Simulation summary

With r2SCAN+U, we obtain for CrMo₂O₆V (R3, no. 146) a mean force-constant self-term for Cr of 307 N/m, a mean force-constant self-term for V of 261 N/m, a mean force-constant self-term for Mo of 357 N/m and a mean force-constant self-term for O of 216 N/m. Calculations on HgS₂Zn (Pna2₁, no. 33) with r2SCAN meta-GGA yield a mean force-constant self-term for Hg of 69 N/m, a mean force-constant self-term for Zn of 105 N/m and a mean force-constant self-term for S of 132 N/m. With r2SCAN meta-GGA, we obtain for Ag₂O₃Se (P2₁/c, no. 14) a mean force-constant self-term for Ag of 51 N/m, a mean force-constant self-term for Se of 500 N/m and a mean force-constant self-term for O of 187 N/m. Calculations on NiCoP4O12 (C2/c) with r2SCAN+U yield a mean force-constant self-term for Ni of 205 N/m, a mean force-constant self-term for Co of 161 N/m, a mean force-constant self-term for P of 1036 N/m and a mean force-constant self-term for O of 399 N/m. Calculations on Au₂Y (I4/mmm, no. 139) with r2SCAN meta-GGA yield a mean force-constant self-term for Y of 127 N/m and a mean force-constant self-term for Au of 70 N/m. Calculations on F₇RbSb₂ (P2₁/c, no. 14) with r2SCAN+rVV10 yield a mean force-constant self-term for Rb of 44 N/m, a mean force-constant self-term for Sb of 321 N/m and a mean force-constant self-term for F of 105 N/m. With r2SCAN meta-GGA, we obtain for Ca2Cu2Ga (Immm) a mean force-constant self-term for Ca of 63 N/m, a mean force-constant self-term for Cu of 59 N/m and a mean force-constant self-term for Ga of 78 N/m. With r2SCAN+rVV10, we obtain for monoclinic Cl₆Na₃Y a mean force-constant self-term for Na of 30 N/m, a mean force-constant self-term for Y of 175 N/m and a mean force-constant self-term for Cl of 58 N/m. With r2SCAN+rVV10, we obtain for GeHgSe₄Sr (Ama2, no. 40) a mean force-constant self-term for Sr of 57 N/m, a mean force-constant self-term for Hg of 72 N/m, a mean force-constant self-term for Ge of 218 N/m and a mean force-constant self-term for Se of 107 N/m. With r2SCAN meta-GGA, we obtain for Ca2BN2H (Pnma) a mean force-constant self-term for Ca of 116 N/m, a mean force-constant self-term for B of 595 N/m, a mean force-constant self-term for N of 359 N/m and a mean force-constant self-term for H of 44 N/m. With r2SCAN+rVV10, we obtain for Zn2SnSe4 (I-42m) a mean force-constant self-term for Zn of 99 N/m, a mean force-constant self-term for Sn of 196 N/m and a mean force-constant self-term for Se of 126 N/m. With r2SCAN+rVV10, we obtain for Ag₂HgS₂Se₂Sn (C2, no. 5) a mean force-constant self-term for Ag of 51 N/m, a mean force-constant self-term for Hg of 63 N/m, a mean force-constant self-term for Sn of 195 N/m, a mean force-constant self-term for Se of 113 N/m and a mean force-constant self-term for S of 123 N/m.